Calculated properties

Cu4In2Al2S6TeSe (P1), at 2 GPa
functional: HSE06
calculated minimum direct band gap: 1.922 eV

antiperovskite Sc3InN
functional: r²SCAN
density of states within about 0.2 eV of the Fermi energy: 0.475 states/eV per atom
GH: 89.45 GPa
Young's modulus (Voigt–Reuss–Hill average): 212.4 GPa
C11: 227.5 GPa
C12: 56.16 GPa
C44: 92.06 GPa

Y2GaAl4Si (Amm2)
functional: r²SCAN+SOC
density of states within about 0.2 eV of the Fermi energy: 0.221 states/eV per atom

V3Te4 (R-3)
functional: PET-OMat-S (machine-learned potential)
remark: doubtful: the cell is unstable against strain in DFT
C11: 32.86 GPa
C12: 37.83 GPa
C13: 23.94 GPa
C33: 54.99 GPa
C44: -7.66 GPa

AlAsSiS (P3m1), +1% (0001) biaxial strain
functional: optB88-vdW
calculated band-gap energy: 1.26 eV

CaZrTeO6 (P312)
functional: DD-r²SCANH
calculated minimum direct band gap: 5.950 eV

Y2AuIr (Fm-3m)
functional: PBEsol
bulk modulus: 119 GPa

BaVH6 (R-3)
functional: PBEsol
atomic volume: 10.9 Å^3/atom

Si2CN4 (Aea2), -0.5% uniaxial deformation along [010]
functional: HSE06
atomic volume: 13.2 Å^3/atom

HfTiVSe6 (Cm), +3% uniaxial deformation along [010]
functional: r²SCAN+D3(BJ)
magnetization M: 0.14 μB per atom

Co3Pt2Ni (P3m1)
functional: HSE06
magnetization M: 1.33 μB per atom

HfW4Si3C8 (P3m1)
functional: HSE06
density of states within about 0.4 eV of the Fermi energy: 0.305 states/eV per atom

C6H6TlIO2 (P-1), cell parameters taken from C6H6AlIO2
functional: HSE03
calculated minimum direct band gap: 3.714 eV
hole conductivity effective mass (directional harmonic mean): 2.607 m_0

Ga4AlBAs6 (P3m1), +2% biaxial strain in the (11-20) plane
functional: vdW-DF2
strain energy: 6.514 meV atom⁻¹
direction-averaged in-plane stress σip (positive for tension): 2.102 GPa

Nb8CuNi3Ag12 (R-3m)
functional: r²SCAN
density of states within about 0.4 eV of the Fermi energy: 0.806 states/eV per atom
spin polarisation of the electronic states near the Fermi level: -27.20 %
largest local magnetic moment (spin contribution): 1.015 Bohr magnetons

YGeTaO6 (P-31c)
functional: PBEsol
static relative permittivity: 21.7

BeHgCuSe3 (Imm2)
functional: HSE06
remark: doubtful: it includes the strain energy of another functional's geometry
formation enthalpy: -0.38 eV atom⁻¹

ZrNb2Ti3Ge2Si (Amm2), -1.2% biaxial strain in the (010) plane
functional: LDA
density of states within about 0.2 eV of the Fermi energy: 0.377 states/eV per atom

CoAlPb (Pnma)
functional: PET-OMat-S (machine-learned potential)
GH: 37.45 GPa
Young's modulus (Voigt–Reuss–Hill average): 97.79 GPa
Voigt-Reuss-Hill Poisson ratio ν_VRH: 0.305
aggregate compressional wave velocity VP: 3.850 km s⁻¹
aggregate shear-wave velocity VS: 2.038 km s⁻¹
elastic Debye temperature θD: 258.8 K

B3N2P (Fmm2)
functional: PBE0
onset of the high-absorption region (α ≥ 10/μm): 3.984 eV
power reflection coefficient at 589 nm: 16.73 %
index of refraction n for 589 nm light: 2.384
absorption index k at 589 nm: 0.000
index of refraction n for 193 nm light: 1.783
absorption index k at 193 nm: 0.791

Ge2H6O2S (Cmcm), -1.5% uniaxial strain along [010]
functional: HSE06+D3
calculated band-gap energy: 4.22 eV

Li2MgY3S6 (C2/m)
functional: PET-OMat-S (machine-learned potential)
bulk modulus: 61 GPa

Au5GaP (P4/mmm)
functional: MACE-MPA-0 (machine-learned potential)
C44: 7.69 GPa
Voigt-Reuss-Hill Poisson ratio ν_VRH: 0.463
aggregate compressional wave velocity VP: 2.686 km s⁻¹
aggregate shear-wave velocity VS: 0.707 km s⁻¹
elastic Debye temperature θD: 91.29 K

Mn6PtAl (Pm-3)
functional: PBEsol
magnetization M: 0.41 μB per atom

C7H5NO5 (P-1), +0.8% (100) biaxial strain
functional: rVV10
remark: doubtful
conduction-band effective mass: 3.51 m_0

MgB2GeO6 (R-3), shear strain of +1.5% between the [1-100] and [0001] directions
functional: TPSS
calculated minimum direct band gap: 4.696 eV

FrAgSnCl2F4 (C2), -0.8% biaxial strain in the (001) plane
functional: PBEsol
conduction-band effective mass: 0.62 m_0

PdPt6 (R-3m)
functional: PBEsol
atomic volume: 15.1 Å^3/atom

BaSrMg2Ag2 (Cmmm)
functional: PET-MAD-S 1.6 (machine-learned potential)
aggregate shear-wave velocity VS: 1.786 km s⁻¹
elastic Debye temperature θD: 191.5 K

Ba2LaNbO6 (C2/m), shear strain of +1.5% between the [010] and [100] directions
functional: r²SCAN
conduction-band effective mass: 0.82 m_0

TiVN2 (R-3m), +1.2% uniaxial deformation along [11-20]
functional: PBEsol
density of states within about 0.2 eV of the Fermi energy: 0.535 states/eV per atom
avg. Fermi velocity vF: 4.725 10⁵ m/s
strain energy: 1.823 meV atom⁻¹
uniaxial stress (+ tensile, − compressive): 5.446 GPa

CoNi2Zn (P4/mmm)
functional: PBEsol
Voigt-Reuss-Hill Poisson ratio ν_VRH: 0.342